We ran harmonic transition-state theory on optB88-vdW//rev-vdW-DF2 on BH2Cl* → BH2* + Cl* on Mo(111) (remark: the same calculation in rev-vdW-DF2 missed its lab check on barriers) and found that its log10 of the forward rate coefficient in s⁻¹ at 200 °C is 12.6, its log10 of the forward rate coefficient in s⁻¹ at 300 °C is 12.7, its log10 of the forward rate coefficient in s⁻¹ at 400 °C is 12.7, its lg(k_rev/s⁻¹) at 300 °C, site-normalised, unit coverages is 2.9 and its log10 of the reactive sticking coefficient at 300 °C is 0.0.
We ran HSE06 on r2SCAN geometries on an H atom (neighbours Zn at 1.81 Å (which has 4 O); nearest O at 2.33 and 2.39 Å) with the most spin in its sphere at interstitial H (charge 0; as H on metal; nearest metals Zn at 1.8 Å, Zn at 2.4 Å, Ga at 2.7 Å, Ga at 2.8 Å and In at 3.3 Å) in amorphous indium gallium zinc oxide with an atomic ratio of In:Ga:Zn = 1:3:6 (remark: a learned potential made the glass; the structure isn't a minimum in HSE06; this form is never the stable one in HSE06) and found that its isotropic ¹H HFCC is 1092 MHz, its weakest principal hyperfine coupling to the hydrogen-1 nucleus is 1090 MHz, its intermediate-magnitude principal value of the ¹H hyperfine tensor is 1092 MHz and its largest-magnitude principal value of the ¹H hyperfine tensor is 1094 MHz.
When titanium-doped ZrO2 in the polar Pca2_1 phase, Ti on 6.25% of cation sites ((001) film at -3% biaxial strain, one quasi-random Zr30Ti2O64 cell) is calculated with r2SCAN+rVV10, the effective coordination number of Ti is 6.3, the average length of bonds to Ti is 2.014 Å, the effective coordination number of Zr is 6.8, the average length of bonds to Zr is 2.121 Å, the effective coordination number of O is 3.4 and the average length of bonds to O is 2.109 Å.
When the gas-phase ion-pair formation e⁻ + MoOS2 → MoS2⁺ + O⁻ + e⁻ is calculated with PBE0-D3(BJ)//ωB97X-D3(BJ) (remark: not checked against measurements; the double hybrid and the other functionals disagree), the thermochemical reaction threshold ΔE(0 K) is 12.42 eV.
When adsorbed SiClOCH(CH2N(CH3)2)(CH3) on the Si-terminated NiSi2(111) surface is calculated with rev-vdW-DF2, the Bader charge on the adsorbate (net) is -0.46 e, the Δφ on adsorption at 1.15 nm² per adsorbate is -1.12 eV and the top harmonic vibrational frequency of the adsorbed species is 3045 cm-1.
When an O vacancy in amorphous In-Ga-Zn oxide (In:Ga:Zn = 3:2:1) is calculated with r²SCAN (remark: a learned potential made the glass; not checked against measurements; the RPA puts such levels lower in energy), the σ over samples of E(+2/0), each charge state at its most stable site is 0.19 eV.
When the band of the antisymmetric N-H stretch of weakly hydrogen-bonded NH2 bonded to Al (4 modes per cell) at the reacting site after the step N-H* + MoO2Cl2 → N-MoO2Cl* + HCl on AlN(10-10) with 1 ML NH2 atop surface Al and 1 ML H atop surface N (one per site) (0.9 nm² cell) is calculated with rev-vdW-DF2 (remark: the product may have lower forms), the harmonic vibrational frequency (intensity-weighted average) is 3417 cm-1.
When theta-CuGa2 in P4/mmm (r2SCAN structure) is calculated with PBEsol + Boltzmann transport with a constant relaxation time (remark: the same calculation in r2SCAN missed its lab check on Hall coefficients for a constant mean free path; a component's sign depends on the scattering that is assumed), the ordinary RH at 295 K (H ∥ a, low-field limit, negative if electron-like) is -0.352 ×10⁻¹⁰ m³/C, the ordinary Hall coefficient R0 in the low-field limit (T = 295 K, H ∥ c, negative for electrons) is 0.050 ×10⁻¹⁰ m³/C and the ordinary ⟨RH⟩ (295 K, B → 0, orientation average) is -0.218 ×10⁻¹⁰ m³/C.
We ran r²SCAN on an isolated 1.71 nm thick (0001) slab of Ru in No. 194 (8 atomic layers, with 7.9 N atoms/nm² adsorbed in an ordered layer on the top face, 300 K, current along [11-20], by projection on atomic spheres) and found that its fraction of the ballistic conductance carried by layer 6 from the top is 11.9 %, its fraction of the ballistic conductance carried by layer 7 from the top is 11.4 % and its fraction of the ballistic conductance carried by layer 8 from the top is 16.5 %.
When C at the position of one O atom in amorphous Al2O3 between Mo(110) electrodes (7.9 Å from the electrode's outer plane at interface 1, in the amorphous Al2O3, at a site bonded to 3 Al, 8.9×10¹³ per cm²) is calculated with r²SCAN (remark: one site in one model; includes another atom's leaving its site), the number of electrons transferred from the defect to the electrode (Bader) is -0.28, the QTAIM atomic charge of C is -2.32 e and the minimum bond length at the C atom (C–Al bond) is 1.91 Å.
When the reaction SeF4(g) → SeF3(g) + F(g) is calculated with PBE0-D3(BJ)//ωB97X-D3(BJ) (remark: not checked against measurements), the bond dissociation energy at 0 K is 3.75 eV.
When N at the As position (NAs) in AlAs (neutral, 1e20 defects/cm³) is calculated with r2SCAN + T-matrix and Boltzmann transport (remark: this method missed its lab check), the average phonon-defect scattering rate at 0.5 THz due to the mass difference only is 0.010 ns⁻¹, the average phonon-defect scattering rate at 1 THz due to the mass difference only is 0.16 ns⁻¹, the average phonon-defect scattering rate at 1.5 THz due to the mass difference only is 0.85 ns⁻¹, the average phonon-defect scattering rate at 2 THz due to the mass difference only is 2.9 ns⁻¹, the average phonon-defect scattering rate at 3 THz due to the mass difference only is 19 ns⁻¹ and the average phonon-defect scattering rate at 4 THz due to the mass difference only is 60 ns⁻¹.
When solid Ta2(OiPr)8(OMe)2 (molecular crystal, space group P-1, 1 formula unit per primitive cell) is calculated with PBE0-D4//rev-vdW-DF2 (remark: the same calculation in rev-vdW-DF2 missed its lab check on differences between like compounds; melting and decomposition are ignored; this method overstates metal-organics' vapor pressures, on average over tenfold; a very soft mode may overstate the entropy and pressure), the log₁₀[p_vap(25 °C)/Pa] is -1.5, the log₁₀[p_vap(100 °C)/Pa] is 2.9, the log₁₀[p_vap(150 °C)/Pa] is 4.9, the log₁₀[p_vap(200 °C)/Pa] is 6.5 and the solid–vapour equilibrium temperature at 1 Torr is 358 K.
We ran rev-vdW-DF2 on the band of the Ge-H stretch of GeH bonded to B, Ge and two Si (one mode per cell) at the reacting site after the step BH3(g) → BH2* + H* (at the two atoms of one dimer (bare Ge and bare Ge)) on clean Si(001)-2×1 (2.4 nm² cell) (remark: the product may have lower forms) and found that its harmonic wavenumber is 1910 cm-1.
When one HCl molecule in carbon-doped oxide (SiCOH) with one CH3 per Si (amorphous Si22C22O33H66 model) (at one cell's bottleneck, centred 1.66 Å from the nearest atom of the undisturbed glass, closest contact H to H 1.85 Å) is calculated with transition-state theory on r2SCAN+rVV10 (remark: not checked against measurements; the glass is a bond-switching model; may hold only below about 10^5 Pa; a lower path may be missing; uncertain by an order of magnitude or more; a real film may be far more permeable), the log10 P at 25 °C for that cell (dilute-gas permeability P in mol/(m·s·Pa)) is -15.6.
When atomic Cl adsorbed on fluorinated hexagonal La2O3(0001), with 15.0 F per nm² (coverage 0.83 per nm²) is calculated with ωB97M-V//r2SCAN+rVV10 (remark: not checked against measurements; one of several forms of this termination; the surface is metastable, as it has a lower form), the E_ads (negative for stable adsorption) is -1.23 eV and the ΔE_ads relative to ½ Cl2(g) is 0.02 eV.
We ran CCSD(T)//ωB97X-D3(BJ) on the gas-phase dissociation InI → In + I (remark: not checked against measurements) and found that its bond dissociation energy at 0 K is 3.14 eV.
When Ga at a substitutional site (GaNi) in Ni is calculated with RPBE (remark: this method missed its lab check), the relaxation volume is 2.4 Å³, the formation energy sensitivity to equibiaxial tensile strain in the (111) plane, ∂E_form/∂ε is -38 meV/% and the ∂E_form/∂ε for [100] uniaxial loading with free lateral relaxation, tensile strain positive is -8 meV/%.
When wz-Al0.75Sc0.25N with a cation-site Y concentration of 8.33% ((0001) film at 0% biaxial strain, one quasi-random Al32Sc12Y4N48 cell) is calculated with r2SCAN+rVV10 (remark: this method missed its lab check), the ε∞,⊥ is 5.04 and the optical dielectric constant along the c-axis is 5.22.
We ran rev-vdW-DF2 on the band of the antisymmetric Si-O stretch of O bonded to two Si (one mode per cell) at the reacting site after the step O-H* + SiMe3Cl → O-SiMe2Cl* + CH4 on α-cristobalite SiO2(101) with 4.9 single silanols per nm² (1.6 nm² cell) (remark: not checked against measurements; the product may have lower forms) and found that its IR band intensity per simulation cell (electric field along the surface normal) is 320 km/mol.
When Cu on B's site in zinc-blende BP in F-43m is calculated with DD-RSH-CAM (remark: this method missed its lab check on levels), the free-to-bound emission linewidth at 300 K (electron capture in charge state 0) is 0.26 eV.
We ran r2SCAN+rVV10//rev-vdW-DF2 on SiH3CH3* → SiH2CH3* + H* on Cu(111) (remark: not checked against measurements) and found that its reaction energy for separately adsorbed reactants and products is -0.53 eV.
When the reaction Ir(acac)(CO)2* → Ir(acac)(CO)* + CO* on Si-terminated IrSi(011) (axes b < a < c) precovered with 6.4 Cl per nm² (1.57 nm² cell, acac: acetylacetonate) is calculated with harmonic transition-state theory on rev-vdW-DF2 (remark: this method missed its lab check on clean surfaces' barriers; the surface itself rearranges; the layer rearranges into a higher form than its reference, and a lower one may exist; may be too fast, as any rise to the separated fragments isn't counted), the log10 of the forward rate coefficient in s⁻¹ at 200 °C is 9.6, the log10 of the forward rate coefficient in s⁻¹ at 300 °C is 10.2, the log10 of the forward rate coefficient in s⁻¹ at 400 °C is 10.6 and the common logarithm of the reaction probability per surface collision from the gas phase at 300 °C, layer blocking not included is 0.0.
When wurtzite GaN with P on 4.17% of the anion sites (stress-free, Ga48P2N46 cell) is calculated with r²SCAN (remark: not checked against measurements), the piezoelectrically stiffened longitudinal sound velocity along the c axis is 8.05 km/s.
When interstitial Ti in amorphous W4N (relaxed from the largest voids, mean over sites) is calculated with RPBE on r2SCAN geometries (remark: not checked against measurements; a learned potential made the glass; the glass settled further at some sites), the heat of solution relative to bulk Ti is -0.15 eV.
We ran HSE on interstitial O near the interface of SiO2 on Si(001) under 1.5% biaxial compression (8.1 Å into the Si from interface 1, bonded to 2 Si at charge 0, Fermi level at the VBM of Si, against O2 molecules) (remark: one site in one model; not converged with the cell's size; not checked against measurements) and found that its formation energy of the defect with charge q = 0 is -2.72 eV.
When (Al_Hf, V_O) defect pair at the 180° domain wall parallel to (100) in the polar orthorhombic Pca2₁ phase of HfO2 (with the tetragonal pattern reversed and the polar layers in register, charge +1, defect at (0, 0, 0) and (-0.25, -0.25, 0.25) of the non-polar parent's cell, 3-fold O site, one defect per 51 Å² of wall, wall moving with oxygen crossing the cation plane) is calculated with LDA on r2SCAN+rVV10 geometries (remark: not checked against measurements), the clean-wall barrier for an equal wall area is 0.124 eV.
When a two-atom system of uncharged P and Sr in free space (lowest electronic state found, head-on collision, by centre-of-mass energy) is calculated with scalar-relativistic CCSD(T) (remark: not checked against measurements), the distance of closest approach at 1000 eV is 0.523 Å and the distance of closest approach at 3000 eV is 0.3461 Å.
We ran transition-state theory on PBE0-D3(BJ) with Lindemann falloff on the gas-phase reaction SiH3OCH(CH3)2 → SiHOCH(CH3)2 + H2 (remark: the same calculation in ωB97M-V missed its lab check on main-group rates) and found that its log10(k_uni/s⁻¹) at 300 °C, 100 Pa N2 buffer gas is -9.8.
We ran optB88-vdW//rev-vdW-DF2 on the reaction AlH2(Cp)* → AlH2* + (Cp)* on Al/Ni-terminated NiAl(110) (remark: this method puts whole depositions too far uphill) and found that its reaction energy for separately adsorbed reactants and products is 0.34 eV.
We ran B2GP-PLYP-D3(BJ)//ωB97X-D3(BJ) on gaseous GeHI2 (name: diiodogermyl radical) (remark: not checked against measurements) and found that its vertical ionization energy is 8.23 eV, its IE_ad is 7.52 eV and its EA_adiab is 3.15 eV.
We ran HSE on Be at the Zr position (BeZr) in monoclinic ZrO2 (with the pure elements as reservoirs) (remark: a hybrid suits this metal reservoir poorly; not checked against measurements) and found that its formation energy with the Fermi level at midgap is 5.91 eV, its ground-state defect charge for EF − EV = Eg/2 is -2 e and its formation energy E_f of the defect with charge -2 for a Fermi level at the top of the valence band is 11.17 eV.